Calculated properties

B3LYP-D4/C-PCM with 12 explicit outer waters predicts that the water-solvated [Ce(C3H2O4)(OH)(H2O)6] complex (dodecahedral, doublet, ligand bound by 1 carboxyl O; ligand, in any protonation state: malonate) has an avg. d(Ce–O_carboxyl) of 2.450 Å, a Ce–O(H) bond length (avg.) of 2.392 Å, a mean Ce–O(H2O) bond length of 2.619 Å, a number of hydrogen bonds donated to outer-sphere water molecules of 10 and a number of HOH···solute hydrogen bonds from the outer waters of 9.